Calculated properties

We ran TASK on r2SCAN geometries on diamond (Fd-3m) with As on 3.12% of the C sites (5.5×10²¹ cm⁻³) (periodic array of neutral dopants, at the undoped r2SCAN lattice, no spin-orbit coupling) (remark: the same calculation in HSE06 missed its lab check) and found that its m*e,opt of the undoped host in the RBA at matched carrier density is 0.436 mₑ and its ħω_p (unscreened, undoped host in the RBA, equal electron density) is 4.19 eV.

We ran DFT (r2SCAN) on GaP (F-43m) with Se on 1.56% of the P sites (3.9×10²⁰ cm⁻³) (periodic array of neutral dopants, at the undoped r2SCAN lattice, no spin-orbit coupling) (remark: the same calculation in HSE06 missed its lab check) and found that its m*e,opt of the undoped host in the RBA at matched carrier density is 0.396 mₑ and its ħω_p (unscreened, undoped host in the RBA, equal electron density) is 1.16 eV.

We ran DFT (r2SCAN) on InAlP2 (P-4m2) with S replacing 3.12% of the P atoms, i.e. 6.8×10²⁰ S atoms per cm³ (ordered alloy, periodic array of neutral dopants, at the undoped r2SCAN lattice, no spin-orbit coupling) (remark: the same calculation in HSE06 missed its lab check; the sampled k-points may miss some valleys) and found that its electron optical mass in the jellium-doped pure host at equal carrier density is 0.427 mₑ and its unscreened plasma energy ħω_p of the undoped host at the same electron density in jellium is 1.48 eV.

When AlAs (F-43m) with Si on 6.25% of the Al sites (1.4×10²¹ cm⁻³) (periodic array of neutral dopants, at the undoped r2SCAN lattice, no spin-orbit coupling) is calculated with DFT (r2SCAN) (remark: the same calculation in HSE06 missed its lab check), the m*e,opt of the undoped host in the RBA at matched carrier density is 0.440 mₑ and the ħω_p (unscreened, undoped host in the RBA, equal electron density) is 2.07 eV.

We ran DFT (r2SCAN) on InAlP2 (P-4m2) with Si on 6.25% of the In sites (6.8×10²⁰ cm⁻³) (ordered alloy, periodic array of neutral dopants, at the undoped r2SCAN lattice, no spin-orbit coupling) (remark: the same calculation in HSE06 missed its lab check; the sampled k-points may miss some valleys) and found that its electron optical mass in the jellium-doped pure host at equal carrier density is 0.427 mₑ and its unscreened plasma energy ħω_p of the undoped host at the same electron density in jellium is 1.48 eV.

When Mo-site-doped 2H-MoS2 (P63/mmc) with an atomic ratio V/(Mo + V) of 3.12% (5.8×10²⁰ cm⁻³) (bulk layered crystal, periodic array of neutral dopants, at the undoped r2SCAN+rVV10 lattice, no spin-orbit coupling) is calculated with r2SCAN on r2SCAN+rVV10 geometries (remark: the same calculation in HSE06 missed its lab check), the rigid-band optical mass of the undoped host at the same hole density is 0.845 mₑ and the unscreened intraband plasma energy ħω_p of the dopant-free host with the Fermi level rigidly shifted to the same hole density is 0.970 eV.

When 2H-WSe2 (P63/mmc) with Hf on 4.17% of the W sites (6.7×10²⁰ cm⁻³) (bulk layered crystal, periodic array of neutral dopants, at the undoped r2SCAN+rVV10 lattice, no spin-orbit coupling) is calculated with LAK on r2SCAN+rVV10 geometries (remark: the same calculation in HSE06 missed its lab check), the rigid-band optical mass of the undoped host at the same hole density is 0.839 mₑ and the unscreened intraband plasma energy ħω_p of the dopant-free host with the Fermi level rigidly shifted to the same hole density is 1.49 eV.

When BAs (F-43m) with 3.12% of the As atoms replaced by Te (1.1×10²¹ cm⁻³) (periodic array of neutral dopants, at the undoped r2SCAN lattice, no spin-orbit coupling) is calculated with HSE06 on r2SCAN geometries (remark: this method missed its lab check), the m*e,opt of the undoped host in the RBA at matched carrier density is 0.368 mₑ and the ħω_p (unscreened, undoped host in the RBA, equal electron density) is 2.07 eV.

We ran HSE06 on r2SCAN+rVV10 geometries on S-site-doped 2H-WS2 (P63/mmc) with an atomic ratio Sb/(S + Sb) of 2.08% (7.7×10²⁰ cm⁻³) (bulk layered crystal, periodic array of neutral dopants, at the undoped r2SCAN+rVV10 lattice, no spin-orbit coupling) (remark: this method missed its lab check) and found that its rigid-band optical mass of the undoped host at the same hole density is 0.740 mₑ and its unscreened intraband plasma energy ħω_p of the dopant-free host with the Fermi level rigidly shifted to the same hole density is 1.19 eV.

We ran TASK on r2SCAN geometries on cubic SrTiO3 (Pm-3m) with H on 2.08% of the O sites (1.0×10²¹ cm⁻³) (periodic array of neutral dopants, at the undoped r2SCAN lattice, no spin-orbit coupling) (remark: the same calculation in HSE06 missed its lab check) and found that its m*e,opt of the undoped host in the RBA at matched carrier density is 0.761 mₑ and its ħω_p (unscreened, undoped host in the RBA, equal electron density) is 1.38 eV.

When Te-site-doped 2H-MoTe2 (P63/mmc) with an atomic ratio I/(Te + I) of 1% (2.6×10²⁰ cm⁻³) (bulk layered crystal, periodic array of neutral dopants, at the undoped r2SCAN+rVV10 lattice, no spin-orbit coupling) is calculated with LAK on r2SCAN+rVV10 geometries (remark: the same calculation in HSE06 missed its lab check), the m*e,opt of the undoped host in the RBA at matched carrier density is 0.571 mₑ and the ħω_p (unscreened, undoped host in the RBA, equal electron density) is 0.792 eV.